Simulation summary

RaSnCl5F (Cm) by PBEsol → effective mass of electrons 0.46 m_0
tetragonal AlAsPSc (#115) by PBEsol → mean atomic volume 24.0 Å3/atom
orthorhombic AgCu₂Ni₂Pd (#65) by MACE-MPA-0 (machine-learned potential) (remark: without LO-TO splitting) → top zone-centre optical mode 257 1/cm
rhombohedral AgCTaTi (#160) by TM → calculated bandgap energy 0.00 eV
trigonal CGaNbZr (#164) by r2SCAN+D3(BJ)-ATM → mean atomic volume 15.5 Å3/atom
tetragonal AgCl₄Cu₃ (#121), +1.6% (001) biaxial strain by LDA (remark: without LO-TO splitting) → top zone-centre optical mode 264 1/cm
rhombohedral CGaHf₂ (#166) by PBEsol → wavenumber of the lowest-lying optical phonon at the Brillouin zone centre (negative if imaginary) 117.9 1/cm
tetragonal CaCdGa₃ (#119) by r²SCAN → mean atomic volume 20.9 Å3/atom
monoclinic Ba₃OSSe₃Si (#8) by LDA → formation enthalpy -2.02 eV/atom
CaMgTi2O6 (R3) by PBEsol → static k value 19.3
monoclinic Cl₄K₂NaRb (#10) by HSE06 → wavenumber of the lowest-lying optical phonon at the Brillouin zone centre (negative if imaginary) 45.36 1/cm
orthorhombic Ag₅Si (#38) by PBEsol → mean atomic volume 16.2 Å3/atom